DFT results

With TASK, we obtain for V_O with 2 added H near the a-Al$_2$O$_3$/a-SiO$_2$ interface (0.5 Å into the a-SiO$_2$ from interface 1) (remark: one site in one model; the same calculation in HSE06 missed its lab check) a (0/-2) charge transition level above the VBM of amorphous Al$_2$O$_3$ of 4.53 eV.